Computed values

r²SCAN on HSE06 geometries gives substitutional arsenic on the zinc site in ZnO (zinc monoxide) (charge +2, spin 1/2, about C3v symmetry) (remark: this charge is never the stable one) a total arsenic spin population of 0.21 electrons, a total oxygen spin population of 0.70 electrons and a total zinc spin population of 0.10 electrons.